First-principles data

* tetragonal CdCuAgSiS4 (space group I-4): MACE-MPA-0 (machine-learned potential) formation enthalpy -0.5 eV atom⁻¹
* tetragonal Be2SrAs2 (space group I4/mmm): HSE06 formation enthalpy -0.7 eV atom⁻¹
* orthorhombic ordered BaSe0.8Te0.2 (space group Immm): r2SCAN formation enthalpy -2.3 eV atom⁻¹
* tetragonal Ti4MoC5 (space group I4/m): PBEsol formation enthalpy -0.8 eV atom⁻¹
* tetragonal AuTiSi2 (space group P4/mmm): r2SCAN+SOC formation enthalpy -0.2 eV atom⁻¹
* cubic Ag2Sb (space group Fm-3m): SevenNet-l3i5 (machine-learned potential) formation enthalpy 0.1 eV atom⁻¹
* rhombohedral Al8PAs3Sb4 (space group R3m): PET-MAD-S 1.6 (machine-learned potential) formation enthalpy -0.4 eV atom⁻¹
* orthorhombic AlGa2In2P5 (space group Imm2): PET-OMat-S (machine-learned potential) formation enthalpy -0.4 eV atom⁻¹
* SnClBr3 (space group Cc): r2SCAN+D3(BJ) formation enthalpy -1.0 eV atom⁻¹
* tetragonal CuNiCo (space group I4mm): OFR2 formation enthalpy 0.1 eV atom⁻¹
* trigonal Al2Ga3La (space group P-3m1): r2SCAN-L formation enthalpy -0.4 eV atom⁻¹
* monoclinic AgCsAsCl6 (space group C2): HSE06 formation enthalpy -0.9 eV atom⁻¹
* kagome FeGe: RPA@PBEsol (remark: doubtful: it includes the strain energy of another functional's geometry) formation enthalpy -0.1 eV atom⁻¹
* monoclinic SnIn2Se4 (space group C2/m): optB88-vdW formation enthalpy -0.5 eV atom⁻¹
* orthorhombic TiMgCu2S2Se2 (space group Fmm2): PBEsol formation enthalpy -0.8 eV atom⁻¹
* cubic MnNi4Ge3 (space group Im-3m): r2SCAN+rVV10 (remark: not the ground state) formation enthalpy -0.2 eV atom⁻¹
* cubic AuNi4Hf (space group F-43m): r2SCAN+rVV10 formation enthalpy -0.4 eV atom⁻¹
* rhombohedral RhCdF6 (space group R-3): LDA (remark: doubtful: it includes the strain energy of another functional's geometry) formation enthalpy -1.9 eV atom⁻¹
* orthorhombic CdAg2SiS4 (space group Pmn21): r2SCAN+D4 formation enthalpy -0.6 eV atom⁻¹
* trigonal HgCd3Mg2Te6 (space group P3m1): PBEsol formation enthalpy -0.5 eV atom⁻¹
* orthorhombic MnV2Ta (space group Immm): PBEsol formation enthalpy -0.1 eV atom⁻¹
* monoclinic Sn3GaIn2Zn2Sr2 (space group C2): r2SCAN+rVV10 formation enthalpy -0.4 eV atom⁻¹
* tetragonal GaCaBa (space group I4mm): r2SCAN formation enthalpy -0.3 eV atom⁻¹
* trigonal Zn2Ni2LaMg (space group P-3m1): r2SCAN formation enthalpy -0.3 eV atom⁻¹